an amorphous solid of 48.8% N, 51.2% Si by atoms, at 3.1 g/cm³ by r2SCAN+rVV10 (remark: a learned potential made the glass; this method failed its lab check; its conductivities tend to be low) -> Allen-Feldman thermal conductivity at 100 K 0.499 W/mK, Allen-Feldman thermal conductivity at 150 K 0.797 W/mK, Allen-Feldman thermal conductivity at 200 K 1.02 W/mK, Allen-Feldman thermal conductivity at 250 K 1.17 W/mK, Allen-Feldman thermal conductivity at 400 K 1.43 W/mK, Allen-Feldman thermal conductivity at 500 K 1.51 W/mK
amorphous ZrO2-Sc2O3-Ta2O5-MgO (molar ratio 59.2:19.1:12.5:9.2) by r2SCAN+rVV10 (remark: a learned potential made the glass) -> harmonic heat capacity at 500 K 0.534 J g⁻¹ K⁻¹, harmonic heat capacity at 600 K 0.552 J g⁻¹ K⁻¹
amorphous Si0.87Ca0.13O0.48N0.93 by r2SCAN+rVV10 (remark: a learned potential made the glass) -> density 2.81 g cm⁻³
amorphous Y36Zr35La29 oxynitride with 31% N by r2SCAN with HSE06's shift (remark: a learned potential made the glass) -> calculated Tauc gap 3.415 eV, optical constant n at 633 nm 2.299